BaCuGe₂ (R3̄m)
functional: r2SCAN
resistivity times mean free path along worst axis: 27.7 ×10⁻¹⁶ Ω m²

In₃Sn₄Bi (Pmn2₁)
functional: r2SCAN
resistivity times mean free path along worst axis: 18.3 ×10⁻¹⁶ Ω m²

CoPt₉In₂ (P4/mmm)
functional: r2SCAN
resistivity times mean free path along worst axis: 16.2 ×10⁻¹⁶ Ω m²
spin polarisation of current: 14 %

ScCu₅Zn₇ (Imm2)
functional: r2SCAN
resistivity times mean free path along worst axis: 15.0 ×10⁻¹⁶ Ω m²

Zr₂CP (R3̄m)
functional: r2SCAN
resistivity times mean free path along worst axis: 26.8 ×10⁻¹⁶ Ω m²

YPd₂B (P6₂22)
functional: r2SCAN
resistivity times mean free path along worst axis: 78.3 ×10⁻¹⁶ Ω m²

FePt (Pmma)
functional: r2SCAN
resistivity times mean free path along worst axis: 12.5 ×10⁻¹⁶ Ω m²
spin polarisation of current: 57 %

Zr2SbS (R3m)
functional: r2SCAN
resistivity times mean free path along worst axis: 13.5 ×10⁻¹⁶ Ω m²